First-principles data

1. Y3Ge4 (Cmcm), r2SCAN structure, axes a < b < c: r2SCAN ballistic conductance per area (across the (001) plane) 0.277 ×10¹⁵ S/m², ballistic conductance per area (across the (100) plane) 0.287 ×10¹⁵ S/m², ballistic conductance per area (across the (010) plane) 0.222 ×10¹⁵ S/m², ballistic conductance per area (across the (110) plane) 0.281 ×10¹⁵ S/m², ballistic conductance per area (across the (101) plane) 0.286 ×10¹⁵ S/m², ballistic conductance per area (across the (011) plane) 0.231 ×10¹⁵ S/m²
2. reaction Ir(EtCp)(cod)* → Ir(cyclo[C(CHCH3)CHCHCHCH])(cod)* + H* on Ir(111) precovered with 7.4 O per nm², 1.61 nm² cell, cod: 1,5-cyclooctadiene: RPBE//rev-vdW-DF2 (remark: it binds differently on the clean surface) energy of the transition state less that on the clean surface, both relative to the gas 0.32 eV
3. amorphous Ta2O5 with 4.7 OH/nm², dichlorobis(cyclopentadienyl)hafnium adsorbed, supercell area of 1.27 nm²: optB88-vdW//r2SCAN+rVV10 (remark: not checked against measurements; one patch of a glass that a learned potential made; the slab has a lower form) molecular adsorption energy (negative if bound) -1.58 eV
4. gas-phase reaction Zr(OMe)4 + HF → ZrF(OMe)3 + MeOH: ωB97M(2)//PBE0-D3(BJ) (remark: not checked against measurements) reaction enthalpy at 298 K -47.5 kJ/mol